hexagonal AlCdS7Y3 (P6_3) (+1.5% biaxial strain in the (0001) plane) was studied in GGA-PBEsol, where its electron effective mass equals 0.55 m_0.
Within GGA-PBE, trigonal C3Si2Ti (P3m1) (remark: doubtful: the k-points may have missed a band edge, or a crossing of bands) is found to have an electron effective mass of 1.06 m_0.
Within GGA-PBEsol, tetragonal CaF8Ga2H2Sr (I4/mmm) (-1% biaxial strain in the (100) plane) (remark: doubtful) is found to have an electron effective mass of 0.92 m_0.
monoclinic Al2AsInSb2 (Cm) was studied in GGA-PBE, where its electron effective mass equals 0.04 m_0.
trigonal AlAsB2Sb2 (P3m1) was studied in GGA-PBE, where its electron effective mass equals 0.32 m_0.
NaY2FeO6 (R-3) (+1.5% uniaxial strain along [0001]) was studied in mBJ, where its electron effective mass equals 2.84 m_0.
Within r2SCAN+D3(BJ), monoclinic ruthenium tetroxide (C2/c) is found to have an electron effective mass of 2.37 m_0.
Within GLLB-SC, hexagonal Al2GaN3 (P6_3mc) (+3.6% shear strain between [1-100] and [0001]) is found to have an electron effective mass of 0.27 m_0.
tetragonal lutetium niobate (P-4m2) was studied in r²SCAN (remark: doubtful), where its electron effective mass equals 0.67 m_0.
Within GGA-PBE, monoclinic BiK6O8Sb (P2) is found to have an electron effective mass of 0.57 m_0.
monoclinic LuO7Si2Y (C2) (+1% uniaxial strain along [001]) was studied in LAK, where its electron effective mass equals 0.51 m_0.
WMo3S6Se2 (P-6m2) (+0.75% uniaxial strain along [11-20]) was studied in GFN1-xTB (tight binding), where its electron effective mass equals 0.81 m_0.